1. Hg3ZnSe2Te2 in R3m, no. 160: DFT (PBEsol) energy of formation -0.21 eV/atom
2. rutile tungsten(IV) oxide in P42/mnm, no. 136: WC energy of formation -1.97 eV/atom; vs experiment: WO2 (P21/c): formation enthalpy -570.66 kJ/mol, or -1.9715 eV/atom (298 K)
3. Ba4AgAuO6 in Cmcm, at 10 GPa: r2SCAN meta-GGA hole mass (harmonic mean over directions) 0.695 m_e
4. Sc3Ni in Cmcm: r2SCAN meta-GGA energy of formation -0.26 eV/atom
5. RbCl2 in I4/mmm, no. 139, biaxial ε_∥ = +1.5%, (110) plane: HSE06 hybrid DFT (remark: doubtful) hole mass (harmonic mean over directions) 1.875 m_e
6. RuSe4 in C2/m, no. 12: r2SCAN+D3(BJ) density 6.548 g/cm³, mean distance to the nearest neighbour 2.424 Å, lattice constant a 11.75 Å, lattice constant b 3.773 Å, lattice constant c 4.895 Å, β of the conventional cell 103.0 °
7. 4H-germanium carbide: LMBJ mean electron mass 0.40 m_e
8. Cu2Cr3NbS8 in R-3m, no. 166: r2SCAN+rVV10 energy of formation -1.02 eV/atom
9. NiRu in Pm-3m, no. 221: revTPSS density of states within about 0.2 eV of the Fermi level 1.137 states/eV per atom, mean Fermi velocity 4.309 10⁵ m/s
10. chromium thiobromide in C2/m, no. 12: r2SCAN+rVV10 mean electron mass 0.64 m_e
11. UAu2 in P6/mmm, no. 191: HSE06 hybrid DFT (remark: not the ground state; doubtful: it relaxed to a cell whose proportions differ from the given one's by over 8%) net moment 0.80 μB/atom
12. Nb3TiO8 in Pmmm, no. 47: DFT (PBEsol) energy of formation -2.77 eV/atom
13. Sn4SbAs2 in P1, no. 1: DFT-LDA (remark: doubtful: it includes the strain energy of another functional's geometry) energy relative to the I-42m order 10.61 meV/atom
14. In2VAsO8 in I-4: CHGNet 0.3.0 (machine-learned potential) shear modulus (Hill average) 32.86 GPa, Young's modulus (Hill average) 90.56 GPa, elastic constant C11 223.8 GPa, elastic constant C12 124.7 GPa, elastic constant C13 89.93 GPa, elastic constant C33 126.6 GPa
15. Ti2Fe7 in Fmmm, no. 69: DFT (PBEsol) volume 11.7 Å³/atom
16. CdMnAu2 in Fm-3m, no. 225: DFT-LDA net moment 0.98 μB/atom